DFT results

compound & symmetry & case & method & remark & E_form [eV atom⁻¹] \\
\hline
Ca₂Au₂PSb & P3m1 & - & PBEsol & - & -0.82 \\
SrAuP & Cmc21 & - & PBEsol & - & -0.83 \\
Ta₃WSe₈ & Cm & - & PET-OMAD-S (machine-learned potential) & doubtful: it includes the strain energy of another functional's geometry & -0.77 \\
SnGe2Se6 & C2/c & - & PBEsol+D3(BJ) & doubtful: it includes the strain energy of another functional's geometry & -0.09 \\
Mg₃Zn₂SSe₄ & C2 & - & PBEsol+D3(BJ) & doubtful: it includes the strain energy of another functional's geometry & -0.99 \\
SrCaMnBiO₆ & Cm & - & AM05 & doubtful: it includes the strain energy of another functional's geometry & -2.02 \\
Hf₃TiBi₄ & Pmmn & - & OFR2 & doubtful: it includes the strain energy of another functional's geometry & -0.20 \\
Sc₂BiTe & R3̄m & - & PBEsol & - & -0.97 \\
La₂PdGa & P4/mmm & - & LDA & doubtful: it includes the strain energy of another functional's geometry & -0.58 \\
Sc₃ZnN & R3̄c & - & BEEF-vdW & doubtful: it includes the strain energy of another functional's geometry & -0.96 \\
ZrHgS₂ & R3̄m & - & r²SCAN & - & -1.33 \\
Sn₂Te₃ & R3̄m & atomically thin sheet, 1-layer & r2SCAN+rVV10 & - & -0.17 \\
Ag₂Cu₂In & R3̄m & - & HSE06 & doubtful: it includes the strain energy of another functional's geometry & 0.14 \\
WPt₃ & P6₃/mmc & - & SCAN+rVV10 & doubtful: it includes the strain energy of another functional's geometry & -0.29 \\
BaCaF₂ & R3̄m & - & GAM & doubtful: it includes the strain energy of another functional's geometry & -2.83 \\
H₂HgNCl & Pmma & - & MACE-MPA-0+D3(BJ) (machine-learned potential) & - & -0.50 \\